Computed values

Ge1 La1 P1 Ru2 in I4mm was studied in r2SCAN, where its quadrupole coupling size (Ru) equals 28.3 MHz, its highest NQR line (Ru) equals 7.93 MHz, its field gradient Vzz (Ge) equals 8.21 ×10²¹ V/m², its field gradient's asymmetry (Ge) equals 0.00, its quadrupole coupling size (Ge) equals 38.9 MHz and its highest NQR line (Ge) equals 6.49 MHz.
Within r2SCAN, GdNi4P2 (gadolinium nickel phosphide) in P42/mnm is found to have a quadrupole coupling size (Ni) of 6.81 MHz, a highest NQR line (Ni) of 3.42 MHz, a field gradient Vzz (P) of 2.85 ×10²¹ V/m² and a field gradient's asymmetry (P) of 0.82.
Sc2TaCo2 in Immm was studied in r2SCAN, where its quadrupole coupling size (Ta) equals 2104 MHz, its highest NQR line (Ta) equals 432 MHz, its field gradient Vzz (Co) equals 0.78 ×10²¹ V/m², its field gradient's asymmetry (Co) equals 0.66, its quadrupole coupling size (Co) equals 7.95 MHz and its highest NQR line (Co) equals 1.62 MHz.
Sc3Ru3Sn2Si (scandium ruthenium tin silicide) in P-62m was studied in r2SCAN, where its quadrupole coupling size (Ru) equals 58.9 MHz, its highest NQR line (Ru) equals 17.6 MHz, its field gradient Vzz (Sn) equals 9.66 ×10²¹ V/m², its field gradient's asymmetry (Sn) equals 0.00, its field gradient Vzz (Si) equals -0.65 ×10²¹ V/m² and its field gradient's asymmetry (Si) equals 0.00.
Within r2SCAN, As2 O4 Zn1 in P42/mbc is found to have a quadrupole coupling size (As) of 213 MHz and a highest NQR line (As) of 107 MHz.
PdCu2Zn3 in P4/mmm was studied in r2SCAN, where its quadrupole coupling size (Cu) equals 1.91 MHz and its highest NQR line (Cu) equals 0.956 MHz.
Within r2SCAN, HfZrInC (hafnium zirconium indium carbide) in R3m is found to have a quadrupole coupling size (Zr) of 16.4 MHz, a highest NQR line (Zr) of 4.91 MHz, a field gradient Vzz (In) of -26.1 ×10²¹ V/m², a field gradient's asymmetry (In) of 0.00, a quadrupole coupling size (In) of 487 MHz and a highest NQR line (In) of 81.1 MHz.
intermetallic Ti2CrAg in P4/mmm was studied in r2SCAN, where its quadrupole coupling size (Cr) equals 7.48 MHz, its highest NQR line (Cr) equals 3.74 MHz, its field gradient Vzz (Ag) equals -3.35 ×10²¹ V/m² and its field gradient's asymmetry (Ag) equals 0.00.